Calculated properties

At the PBEsol level, N diffusion along the Σ11 symmetric tilt grain boundary of fcc Au with boundary plane (113) and tilt axis [11̄0] (remark: the same calculation in r2SCAN missed its lab check) shows a migration barrier of the interstitial N (along [1-10]) of 0.74 eV and a migration barrier of the interstitial N (along [33-2]) of 0.86 eV.